{"compound": "the gas-phase reaction IrF6 → IrF5 + F", "method": "a collision-limit estimate on r2SCAN-D4//PBE0-D3(BJ) with Lindemann falloff", "remark": "not checked against measurements", "log10 of an upper bound on the rate constant in s⁻¹ (300 °C, in 100 Pa of N2)": -14.2}
{"compound": "Sb-substituted wurtzite GaN (4.17% cation-site substitution)", "system": "zero stress, one Ga46Sb2N48 special quasirandom structure (SQS), single-domain", "method": "LDA", "remark": "not checked against measurements", "piezoelectric constant e31 [C/m²]": -0.38, "piezoelectric constant e15 [C/m²]": -0.27, "piezoelectric constant e31,f of a clamped film [C/m²]": -0.45}
{"compound": "OH-terminated amorphous HfO2 (6.7 OH nm⁻²)", "system": "reaction O-H* + SiMe3(NMe2) → O-SiMe3* + HNMe2 (SiMe3(NMe2) = (dimethylamino)trimethylsilane), lateral cell area 1.19 nm², under 10 Pa of gas", "method": "transition-state theory on optB88-vdW//r2SCAN+rVV10", "remark": "r2SCAN+rVV10 missed its lab check on sticking probabilities; one patch of a glass that a learned potential made", "Arrhenius activation energy of the reaction from the adsorbed state (250 °C) [eV]": 0.74, "log10 of the rate constant of the reaction from the adsorbed state in s⁻¹ (250 °C)": 4.7, "log10 of the reverse rate constant in s⁻¹ (250 °C)": 2.7, "log10 of the reaction probability per collision (250 °C)": -4.6}
{"compound": "clean (001) surface of silicon with 2×1 periodicity", "system": "reaction BH3(g) → BH2* + H* (dissociative adsorption) at neighbouring atoms of two dimers in one row (bare Si and bare Si), surface cell area 2.36 nm²", "method": "HSE06-D3(BJ)//r2SCAN+rVV10", "remark": "not checked against measurements", "adsorption energy before reaction (negative if bound) [eV]": -2.14, "reaction energy (from the separated reactants to the product, at the best site found) [eV]": -2.43}
{"compound": "bcc W(110) / MnP-type PtSi(010) junction", "system": "lower crystal first, 14:3 ratio of surface cells, max. strain 1.8%, 6° between close-packed directions of adjacent crystals", "method": "RPBE", "remark": "the same calculation in r2SCAN missed its lab check; an idealized interface; a lower structure may exist", "work of adhesion (between the lower W and the upper PtSi) [J/m²]": 3.13}
{"compound": "O atom elimination from IrOCl3 upon gas-phase electron capture to leave the IrCl3⁻ anion", "method": "B2GP-PLYP-D3(BJ)//ωB97X-D3(BJ)", "remark": "not checked against measurements; a ground state's spin is unsure", "thermochemical threshold energy at 0 K [eV]": 0.88}
{"compound": "wurtzite Al0.83Sc0.17N with Lu on 4.17% of the cation sites", "system": "stress-free, one quasi-random Al38Sc8Lu2N48 cell", "method": "r2SCAN", "longitudinal sound speed along c at open circuit [km/s]": 9.17}
{"compound": "cubic In2O3", "system": "C on the O site, charge state +4, C relaxed off-center, resembling an interstitial–vacancy pair, free-carrier scattering neglected", "method": "HSE06 (partly with r2SCAN force constants) + T-matrix and Boltzmann transport", "remark": "the same calculation in r2SCAN missed its lab check on dopants that give free carriers; the defect's scattering is probably a little low; the change in the bonds probably reaches beyond the atoms calculated; rough, as an atom is too loosely held to be harmonic", "threshold defect concentration (lowering the lattice thermal conductivity at 300 K by 10%) [cm⁻³]": 1.7e+19, "threshold defect concentration (lowering the lattice thermal conductivity at 300 K by 50%) [cm⁻³]": 2.9e+20}
{"compound": "P-doped amorphous SiO2 (PSG) with eight Si atoms for every P atom (simulation cell Si32P4O74)", "system": "one Xe atom, guest at the saddle point in one glass model's migration bottleneck, inside a ring with 8 Si and 8 O members, centred 1.81 Å from the nearest atom before gas insertion, tightest contact Xe to O 2.74 Å", "method": "r2SCAN+rVV10", "remark": "the glass is a bond-switching model", "harmonic wavenumber of the guest with the glass held still (highest mode) [cm-1]": 160, "harmonic wavenumber of the guest with the glass held still (2nd highest mode) [cm-1]": 100}
{"compound": "α-Al2O3", "system": "C on the Al site next to N on the O site, charge -2, atom: C with 1 N at 1.22 Å, part of the defect", "method": "r2SCAN ΔSCF", "remark": "such values missed their lab check; less sure, as charge may have moved towards the hole", "core-level C 1s binding-energy shift (relative to C on Al's site at charge +1) [eV]": -7.14, "final-state (screening) part of the C 1s shift (relative to C on Al's site at charge +1) [eV]": 0.16}
{"compound": "InGaZnO4 (amorphous, low density, 5.53 g/cm³)", "system": "Ga atom (neighbours O at 1.84, 1.85 and 1.86 Å; H at 1.62 Å; nearest metal Zn at 2.97 Å; 1.62 Å from the defect) at an O vacancy holding one H (charge 0; as H on metal; the missing O was bonded to 2 In and 1 Ga; nearest metals In at 1.9 Å, Ga at 2.0 Å, In at 2.2 Å, Zn at 3.9 Å and Zn at 3.9 Å)", "method": "LAK on r2SCAN geometries", "remark": "a learned potential made the glass; this form is never the stable one in HSE06", "net s spin on the atom (in its PAW sphere) [electrons]": 0.009, "net p spin on the atom (in its PAW sphere) [electrons]": 0.022, "net d spin on the atom (in its PAW sphere) [electrons]": 0.002}
{"compound": "gas-phase reaction Y(NEtMe)3 → Y(NEtMe)2 + NEtMe", "method": "a collision-limit estimate on r2SCAN-D4//PBE0-D3(BJ)", "remark": "not checked against measurements", "log10 of an upper bound on the high-pressure rate constant in s⁻¹ (200 °C)": -15.1, "log10 of an upper bound on the high-pressure rate constant in s⁻¹ (300 °C)": -8.8, "log10 of an upper bound on the high-pressure rate constant in s⁻¹ (400 °C)": -4.4}
{"compound": "SiH3SiHSiH3 adsorbed on Ru/Si-terminated CsCl-type RuSi(110) precovered with 1.2 dmbd per nm²", "system": "1.7 nm² cell, dmbd: 2,3-dimethylbutadiene", "method": "RPBE//rev-vdW-DF2", "remark": "the same calculation in rev-vdW-DF2 missed its lab check on clean surfaces; a bond is so stretched that an adsorbate may be little more than its pieces; an adsorbed state may be short-lived", "formation energy (against SiH4(g) and H2(g)) [eV]": -1.10}
{"compound": "bare Ru(0001) slab", "system": "Ge atom (in ClGe; bonded to Cl, and to 3 Ru of the surface) of reacted GeCl4 (split into ClGe (on Ru) and 3 × Cl (on Ru)), surface coverage 0.99 nm⁻²", "method": "RPBE ΔSCF on r2SCAN+rVV10 geometries", "remark": "not checked against measurements; a 3p hole stands in for the 3d one; other products may be lower", "core-level Ge 3d5/2 binding-energy shift (relative to Ge bonded to 4 Cl in gaseous GeCl4, after adding the adsorbate-free surface's work function) [eV]": -5.33}
{"compound": "aqueous [Bi(NH3)2(H2O)6]³⁺ ion", "system": "triangular dodecahedral, 2S+1 = 1", "method": "B3LYP-D4/C-PCM with no outer waters", "O-H bond length of the most positive H [Å]": 0.972, "zero-point energy [kJ/mol]": 576.8, "coordination number of Bi": 8}
{"compound": "adsorbed atomic H on the Si termination of C54-TiSi2(111) with Si preadsorbed at 15.4 atoms nm⁻²", "system": "1.82 nm² surface supercell", "method": "rev-vdW-DF2", "remark": "the surface itself rearranges; the layer rearranges into a lower form than its reference; the layer is metastable", "net Bader charge on the adsorbate [e]": -0.62, "work function change on adsorption [eV]": -0.03, "highest harmonic wavenumber of the adsorbate [cm-1]": 2035}
{"compound": "HfO2/SiO2 on Si(001)", "system": "O atom (bonded to 2 Si at 1.64 Å with an angle of 164°; 2.4 Å into the amorphous SiO2 from the Si/SiO2 interface at the channel's upper face) in a stack", "method": "HSE06", "remark": "one small model of the interface", "intrinsic-atomic-orbital (IAO) charge of O (ground state) [e]": -0.91}
{"compound": "OH-terminated amorphous SiO2 (4.1 OH nm⁻²)", "system": "reaction O-H* + Ru(tmm)(CO)3 → O-Ru(CO)3(tmm·H)* (Ru(tmm)(CO)3 = tricarbonyl(trimethylenemethane)ruthenium) at a full inhibitor layer of (tert-butyl)(dimethylamino)dimethylsilane (bound by SiMe2(tBu)(NMe2) + H* → SiC6H15* + C2H7N; 2.1 per nm²), 1.45 nm² surface unit cell", "method": "r2SCAN+rVV10", "remark": "not checked against measurements; one patch of a glass that a learned potential made; the slab has a lower form", "reaction energy (from the separated reactants to the adsorbed products) [eV]": 0.21}
{"compound": "Si substituting for Sc at the coincidence interface of Al3Sc(111) with Ti-terminated TiN(111)", "system": "interfacial solute density of one atom per 0.87 nm², 1:4 surface cells in coincidence at 0°, TiN side strained by -3.4% and -3.4%", "method": "RPBE", "remark": "the same calculation in r2SCAN missed its lab check; an idealized interface, with no sites tried inside the TiN; the conductor would break within itself first", "Rice-Wang change in the work of separation per solute atom (negative if embrittling) (solute on the TiN fracture surface) [eV]": 0.68}
{"compound": "wurtzite Al0.67Sc0.33N(0001) film sandwiched between two Al(111) electrodes under short-circuit boundary conditions", "system": "film thickness: 12 cation planes, alloy order: zigzag minority-cation chains, electrodes: fcc Al strained to the film, interfaces: abrupt, single domain, plane order: tail to head of P", "method": "r2SCAN+rVV10", "remark": "not checked against measurements; an electrode reconstructed", "out-of-plane polar cation-anion offset in cation plane 7 [Å]": 0.51, "out-of-plane polar cation-anion offset in cation plane 8 [Å]": 0.51, "out-of-plane polar cation-anion offset in cation plane 9 [Å]": 0.51, "out-of-plane polar cation-anion offset in cation plane 10 [Å]": 0.50, "out-of-plane polar cation-anion offset in cation plane 11 [Å]": 0.50, "out-of-plane polar cation-anion offset in cation plane 12 [Å]": 0.55}
{"compound": "gas-phase reaction TeMe(OtBu) → TeMe + OtBu", "method": "a collision-limit estimate on CCSD(T)//PBE0-D3(BJ)", "remark": "not checked against measurements; spin-orbit coupling is treated only roughly", "log10 of an upper bound on the high-pressure rate constant in s⁻¹ (200 °C)": -6.1, "log10 of an upper bound on the high-pressure rate constant in s⁻¹ (300 °C)": -1.8, "log10 of an upper bound on the high-pressure rate constant in s⁻¹ (400 °C)": 1.3}
{"compound": "amorphous WO3, OH coverage 4.1 nm⁻² (native WOx model)", "system": "reaction [C2H3O2]* + HfCl4 → Cl* + [C2H3O2]HfCl3 at a full inhibitor layer of acetic acid (bound by AcOH + OH* → C2H3O2* + H2O; 3.4 per nm²), less one molecule per cell,, 1.46 nm² surface unit cell", "method": "rev-vdW-DF2//r2SCAN+rVV10", "remark": "not checked against measurements; one patch of a glass that a learned potential made", "reaction energy (from the separated reactants to the separated products) [eV]": -0.22}
{"compound": "3C-SiC (space group F-43m) doped with 3.0×10²¹ cm⁻³ Sb occupying 6.25% of the Si sites", "system": "periodically doped with neutral impurities, r2SCAN cell parameters from before doping, excluding SOC", "method": "HSE06 on r2SCAN geometries", "remark": "not checked against measurements", "Fermi level above the conduction band edge (undoped host with as many electrons in jellium) [eV]": 1.017}
{"compound": "gaseous AlH(NMe2)2", "system": "name: bis(dimethylamido)hydridoaluminium", "method": "ωB97M-V//ωB97X-D3(BJ)", "change in the cation's energy on relaxing from the neutral's geometry [eV]": -0.25}
{"compound": "polar orthorhombic (Pca21) ZrO2 with Mg on 3.12% of the cation sites and compensating vacancies on 1.56% of the O sites", "system": "(111) film at 0% biaxial strain, one quasi-random Zr31MgO63 cell, single domain, axis 1 the long one and 3 along the polarization as counted from fluorite", "method": "LDA", "remark": "not checked against measurements", "piezoelectric constant d33,f of a clamped film (along its normal) [pm/V]": -1.41}
{"compound": "aqueous oxidation of the Si-Si bond of SiH2(OH)-Si(GeH3)3 (a cluster model of SiGe) by HO2⁻", "system": "3 extra explicit H2O, [etchant] = 1 M, multistep oxidation pathway", "method": "ωB97M-V/SMD//B3LYP-D4", "remark": "this method missed its lab check", "electronic energy of the reactant complex relative to the separated reactants [kJ/mol]": -74.3, "electronic energy of the first transition state relative to the separated reactants (Si-O forms) [kJ/mol]": -50.3, "electronic energy of the intermediate relative to the separated reactants (adduct) [kJ/mol]": -79.1, "electronic energy of the second transition state relative to the separated reactants (Si-O forms, Si-Si breaks, O-O breaks and H transfer) [kJ/mol]": -53.0, "electronic energy of the product complex relative to the separated reactants [kJ/mol]": -581.0}
{"compound": "amorphous 2:1:1 indium-gallium-zinc oxide", "system": "Zn atom (bonded to 3 O; to 4 O without the defect; 2.53 Å from the defect) at interstitial H (charge -1; as a hydroxyl; nearest metals Zn at 2.5 Å, Zn at 2.6 Å, In at 2.6 Å, In at 2.8 Å and Ga at 2.8 Å)", "method": "HSE06 on r2SCAN geometries", "remark": "such values missed their lab check; a learned potential made the glass; metals trap two of the electrons, and in HSE06 such forms are almost never as stable as charge +1; includes a lasting rearrangement of the glass", "quadrupole coupling C_Q of ⁶⁷Zn [MHz]": -20.2}
{"compound": "MoO2Cl2(ads) → MoO2Cl(ads) + Cl(ads) on Mo(321) at a H precoverage of 10.8 nm⁻²", "system": "1.11 nm² surface supercell", "method": "harmonic transition-state theory on rev-vdW-DF2", "remark": "this method missed its lab check on clean surfaces' barriers; a pose with a barely broken bond is lower; an adsorbed state may be short-lived; it may split as it lands; the layer rearranges into a higher form than its reference, and a lower one may exist; may be too fast, as any rise to the separated fragments isn't counted", "log10 of the forward rate constant in s⁻¹ (200 °C)": 12.9, "log10 of the forward rate constant in s⁻¹ (300 °C)": 12.9, "log10 of the forward rate constant in s⁻¹ (400 °C)": 12.9}
{"compound": "zinc-blende SiGe", "space_group": "F-43m, #216", "system": "P on the Si site next to the Si vacancy, an ordered alloy, charge 0, spin 1/2, about C1 symmetry, nucleus: Si with 4 Ge at 2.40 to 2.49 Å, 5.81 Å from the atom with the most spin", "method": "HSE06", "remark": "the ground state is unsure; the isotropic part lacks core polarization", "principal ²⁹Si hyperfine value (smallest in size) [MHz]": -26.1, "principal ²⁹Si hyperfine value (middle in size) [MHz]": -26.5, "principal ²⁹Si hyperfine value (largest in size) [MHz]": -41.2}
{"compound": "Si-N cleavage reaction in the SiN_x wet etch by aqueous NH3 (model cluster Si(NH2)3-NHSiH3)", "system": "microsolvated by 3 extra waters, 1 mol/L etchant, associative route", "method": "ωB97M-V/C-PCM//B3LYP-D4", "remark": "this method missed its lab check; the change with temperature is unreliable; ωB97M-V's Si-N barriers are far below those from measured etch rates", "log10 of the Eyring rate per bond in s⁻¹ (80 °C, 1 mol/L of etchant)": -7.9}
{"compound": "gaseous MoOCl(OMe)", "system": "name: chloro(methoxo)oxomolybdenum", "method": "binary-encounter-Bethe (BEB) theory on Hartree-Fock orbitals with an ωB97M-V threshold", "remark": "not checked against measurements; Hartree-Fock's electronic state may differ from DFT's", "total electron-impact ionization cross section at 10 eV [Å²]": 0.0838, "total electron-impact ionization cross section at 12 eV [Å²]": 0.249, "total electron-impact ionization cross section at 15 eV [Å²]": 1.24, "total electron-impact ionization cross section at 20 eV [Å²]": 3.80, "total electron-impact ionization cross section at 30 eV [Å²]": 7.74, "total electron-impact ionization cross section at 50 eV [Å²]": 11.2}
{"compound": "product complex of the gas-phase reaction Si(CH3)3(NHSi(CH3)3) + HOSiH2OSiH2OH → Si(CH3)3(OSiH2OSiH2OH) + Si(CH3)3(NH2)", "system": "singlet; second reactant: a molecular model of a pair of neighbouring silanols; surface modeled: silica", "method": "PBE0-D3(BJ)//ωB97X-D3(BJ)", "remark": "not checked against measurements", "enthalpy at 298 K relative to the separated reactants [kJ/mol]": -107.4}